DFT results

cubic TiCaO3 by PET-OMat-S (machine-learned potential) -> polycrystalline longitudinal sound velocity 8.957 km s⁻¹, transverse elastic wave velocity in the polycrystal 5.133 km s⁻¹, Debye temperature derived from elastic moduli 746.6 K; vs observed: TiCaO3 (Pnma): Debye temperature = 750 K (calorimetric, from low-temperature heat capacity); TiCaO3 (perovskite, Pnma): longitudinal speed of sound = 8.84 km/s (isotropic aggregate value), transverse speed of sound = 5.07 km/s (isotropic aggregate)
monoclinic AlGa3InP4As (Cm, no. 8) by PET-OMat-S+D3(BJ) (machine-learned potential) -> polycrystalline longitudinal sound velocity 5.624 km s⁻¹, transverse elastic wave velocity in the polycrystal 3.183 km s⁻¹, Debye temperature derived from elastic moduli 378.1 K